Simulation summary

At the ωB97M-V//ωB97X-D3(BJ) level, dissociative ionization of gaseous N2H into NH + N⁺ + 2 e⁻ by electron impact (parent molecule: diazenyl radical) (remark: not checked against measurements; the neutral has a lower form) shows a thermochemical threshold at 0 K of 20.59 eV. At the scalar-relativistic ωB97M-V level, an isolated pair of neutral Y and Hg atoms (lowest electronic state found, relative to the separate atoms) (remark: not checked against measurements) shows a two-body interaction energy at 2.4 Å separation of 1.256 eV, a two-body interaction energy at 2.6 Å separation of 0.462 eV, a two-body interaction energy at 2.8 Å separation of 0.091 eV and a two-body interaction energy at 3 Å separation of -0.070 eV. At the ωB97M-V//PBE0-D3(BJ) level, the gas-phase reaction ZrBr(NMe2)3 → Zr(NMe2)3 + Br (remark: not checked against measurements) shows a BDE_298 of 459.0 kJ mol⁻¹, a ΔG_r at 298 K and 1 bar of 418 kJ mol⁻¹, a ΔG_r at 500 K and 1 bar of 389 kJ mol⁻¹ and a ΔG_r at 700 K and 1 bar of 360 kJ mol⁻¹. At the harmonic transition-state theory on optB88-vdW//rev-vdW-DF2 level, the reaction Cu(dmap)2* → Cu(CH3N(CH3)CH2C(CH3)O)(dmap)* + H* on Al-terminated θ-CuAl2(001) precovered with 15.9 Al per nm² (1.83 nm² cell, dmap: 1-dimethylamino-2-propoxide) (remark: the same calculation in rev-vdW-DF2 missed its lab check on clean surfaces' barriers; may be too fast, as any rise to the separated fragments isn't counted) shows a log₁₀ of the surface reaction probability per collision from the gas phase at 300 °C of 0.0. According to PBEsol, YAlO3 perovskite (stress-free, space group Pnma, pseudocubic axes a ≤ b ≤ c, single domain at 0 K and fixed strain) has a static dielectric constant ε_0 in the a direction of 16.8, a total (electronic + ionic) dielectric constant along b of 17.1 and a c-axis static dielectric constant of 17.1. At the ωB97M-V//ωB97X-D3(BJ) level, the gas-phase dissociative ionization e⁻ + GaH3(PMe3) → GaH3⁺ (as loosely held pieces) + PMe3 + 2 e⁻ (remark: not checked against measurements) shows a thermochemical threshold at 0 K of 11.20 eV. According to HSE06, a vacancy on the Hf sublattice (VHf) in HfSiO4 (I41/amd) (charge +1, spin 1/2, about C1 symmetry, nucleus: Hf with 8 O at 2.09 to 2.28 Å, 4.56 Å from the atom with the most spin) (remark: the state is in doubt; the isotropic part lacks core polarization) has a smallest-magnitude principal value of the ¹⁷⁷Hf hyperfine tensor of -1.05 MHz, a hafnium-177 hyperfine interaction tensor eigenvalue with the middle absolute value of -1.16 MHz and a largest-magnitude principal value of the ¹⁷⁷Hf hyperfine tensor of -1.23 MHz. According to r²SCAN on r²SCAN+rVV10 geometries, a Si atom (in ISi; bonded to I, and to 3 Rh of the surface) of reacted SiI4 (split into ISi (on Rh) and 3 × I (on Rh)) on uncovered (111) face of rhodium (coverage 1.01 per nm²) (remark: other products may be lower) has a Bader charge on Si in the ground state of 1.38 e, an atoms-in-molecules (AIM) charge on Si with the core vacancy present and its charge counted of 0.22 e and a Bader electron gain ΔN of the adsorbate in response to core ionization (overestimates the transferred charge) of 1.79. At the PBEsol ΔSCF on r²SCAN+rVV10 geometries level, a C atom (in a molecule with no bond to the surface; bonded to H and 2 O) of intact adsorbed HCOOH on non-crystalline Si3N4 functionalized with NH2 at 4.3 groups/nm² and NH at 4.3 groups/nm² (coverage 0.86 per nm²) (remark: not checked against measurements; one small patch, and a learned potential made the glass; the surface is metastable, as it has a lower form; less sure, as electrons probably drifted into a level that the hole pulls down) shows a C 1s core-electron binding energy shift (ΔCEBE) from C attached to H and 2 O in gaseous HCOOH of -2.87 eV. At the ωB97X-D3(BJ) level, gaseous CuH(hfac)⁻ (singlet, anion of: (hexafluoroacetylacetonato)hydridocopper) shows a Hirshfeld partial charge on copper of 0.05 e, a Hirshfeld partial charge on the terminal hydrogen bound to the central copper of -0.31 e and a Hirshfeld charge on the hexafluoroacetylacetonato ligand of -0.74 e. At the LAK on r²SCAN geometries level, an O atom (bonded to 4 Zn; 3.22 Å from the defect) at an O vacancy (charge +2; the missing O was bonded to 2 Ga and 1 Zn; nearest metals Ga at 1.8 Å, Zn at 2.0 Å, Ga at 2.7 Å, Zn at 3.0 Å and Zn at 3.5 Å) in amorphous In-Ga-Zn oxide (In:Ga:Zn = 1:3:6) (remark: such values missed their lab check; a learned potential made the glass; includes a lasting rearrangement of the glass) shows a ¹⁷O QCC (C_Q) of 1.51 MHz. According to scalar-relativistic r²SCAN, the isolated neutral Zr–Re diatomic system (lowest electronic state found, the interaction energy over the bare nuclei's repulsion) (remark: not checked against measurements; r2SCAN's free Zr atom has a configuration that isn't the lowest in CCSD(T); lacks spin-orbit coupling, which matters here) has a screening function at r = 1.8 Å of -6.37e-05 and a screening function at r = 2 Å of -0.000170. According to r2SCAN, a N-on-O substitution (NO) in ZrHfO4 (Pc) (polar orthorhombic phase, Hf and Zr in alternate (001) planes, charge +1, at a 3-fold site of O, C1 symmetry, atom: the defect's N, with 1 O, 2 Hf and 2 Zr as neighbours) has a maximum eigenvalue of the atom's 3×3 on-site Hessian block (all other atoms frozen) of 23.9 eV/Å², an on-site force constant along the intermediate principal axis (all other atoms fixed) of 15.0 eV/Å² and an on-site IFC (softest axis, other atoms fixed) of 9.10 eV/Å². At the r2SCAN level, near-interfacial H_i defect in an a-ZrO2/a-Al2O3 stack (2.2 Å into the amorphous Al2O3 from interface 1, bonded to 1 O at charge +1, bonded to 1 Al at charge -1, Fermi level at the VBM of amorphous ZrO2, against H2 molecules) (remark: one site in one model; the H stays a proton, with its electrons on the stack's own atoms; not checked against measurements) shows a ΔE_f, charge state 0 of 1.02 eV. According to HSE06 ΔSCF on r²SCAN geometries, Al on Si's site next to Sb on Si's site in diamond cubic Si (Fd-3m) (charge 0, atom: Si with 3 Si at 2.34 Å and 1 Al at 2.40 Å, 2.4 Å from the defect) (remark: such values missed their lab check; one k-point can split like atoms by about 0.3 eV; the frozen core may make Si's shifts 10 to 20% too large) has a Si 2p core-level shift (CLS) referenced to the ideal bulk crystal of -0.55 eV. At the scalar-relativistic LDA level, the isolated neutral Cu–Sb diatomic system (lowest electronic state found, head-on collision, by centre-of-mass energy) (remark: not checked against measurements) shows a distance of closest approach at 1 eV of 1.782 Å, a distance of closest approach at 3 eV of 1.704 Å, a distance of closest approach at 10 eV of 1.546 Å, a distance of closest approach at 30 eV of 1.343 Å, a distance of closest approach at 100 eV of 1.095 Å and a distance of closest approach at 300 eV of 0.868 Å. According to PBEsol + dilute-defect thermodynamics with r²SCAN vibrations, a native Ti interstitial (Ti(i)) in TiSi2 (Fddd) (Ti-Si dumbbell on Si's site, lowest such form found, with a the shortest axis and c the longest) (remark: not checked against measurements) has a log10 of the equilibrium defect concentration per lattice site at 400 °C in the stoichiometric crystal of -28.6, a log10 of the equilibrium defect concentration per lattice site at 400 °C with 0.2 at.% excess Si of -38.9 and a log10 of the equilibrium defect concentration per lattice site at 400 °C with 0.2 at.% excess Ti of -18.8. According to r2SCAN, an Au-on-Al substitution (AuAl) in AlN (remark: the spin is unsure) has a number of unpaired electrons (q = +2) of 2, a number of unpaired electrons (q = +1) of 3, a number of unpaired electrons (q = 0) of 2, a number of unpaired electrons (q = -1) of 1, a number of unpaired electrons (q = -2) of 0.0 and an Au site-projected magnetic moment inside the PAW augmentation sphere, defect charge +2 of 0.46 μ_B. At the scalar-relativistic CCSD(T) level, the isolated neutral Cr–Ir diatomic system (lowest electronic state found, relative to the separate atoms) (remark: not checked against measurements) shows a two-body interaction energy at 0.9 Å separation of 228.8 eV. According to DD-PBE0 on HSE06 geometries, a vacancy on the Ge sublattice (VGe) in zinc-blende SiGe (an ordered alloy, charge -3, spin 1/2, about C2v symmetry, nucleus: Si with 3 Ge at 2.47 to 2.56 Å and 1 Si at 2.73 Å, with the most spin, mean of 2 alike) (remark: a lower, rearranged state exists; the state is in doubt) has a Voronoi spin population of the atom of 0.163 electrons. According to transition-state theory on ωB97M-V//r²SCAN+rVV10, the reaction O-H* + HfCl4 → O-HfCl3* + HCl at a full inhibitor layer of trimethoxy(propyl)silane (bound by Si(nPr)(OMe)3 + H* → SiC5H13O2* + CH4O; 2.3 per nm²), less one molecule per cell, on hydroxylated monoclinic ZrO2(-111), with 4.5 bridging OH per nm² (1.33 nm² cell, gas at 10 Pa) (remark: not checked against measurements; with estimated vibrations) has an Arrhenius activation energy for desorption of the gaseous product at 250 °C of 0.35 eV and a lg(k_des/s⁻¹) for gaseous product desorption, T = 250 °C of 11.9. At the r2SCAN level, a H–B defect pair (H(i)–B(C)) in diamond (C) (in its lowest form at each charge) shows a relaxation volume in charge state 0 of 4.4 Å³, a biaxial strain coefficient of the defect formation energy ((001) plane, tensile positive), lowest value over all orientations, charge state 0 of -233 meV/%, a maximum dE_f/dε over defect orientations for biaxial tensile strain in the (001) plane, charge state 0 of -201 meV/%, a strain sensitivity of the defect formation energy under [110] uniaxial tensile stress, signed minimum over orientations (q = 0) of -144 meV/% and a strain derivative of the defect formation energy for uniaxial stress along [110] (tensile strain positive), charge state 0, maximum over defect orientations of -86 meV/%. According to rev-vdW-DF2, an ordered monolayer of the carboxylic acid C13H26O2 (R-COOH → RCOO* + H*, R = dodecyl, H* on a surface anion) on clean Cu2O(111) surface (3.23 molecules per nm², 1 per cell) (remark: a non-stoichiometric surface may be more stable; protons moved, so the layer isn't quite the equation's product; includes a rearrangement of the surface) has a N_gauche in the tails of 0 per cell, a mean count of surface attachment bonds of 1 per molecule and a d(O_mol–Cu_surf) of 1.86 Å. According to r2SCAN, a Ga atom (bonded to 4 O; 3.53 Å from the defect) at an O vacancy holding one H (charge +1; as H on metal; the missing O was bonded to 1 In and 2 Ga; nearest metals Ga at 1.9 Å, In at 2.5 Å, Ga at 2.9 Å, Ga at 2.9 Å and Ga at 3.3 Å) in amorphous In-Ga-Zn oxide (In:Ga:Zn = 1:4:1) (remark: such values missed their lab check; a learned potential made the glass) has a ⁷¹Ga C_Q of 21.2 MHz and a η_Q of 0.15.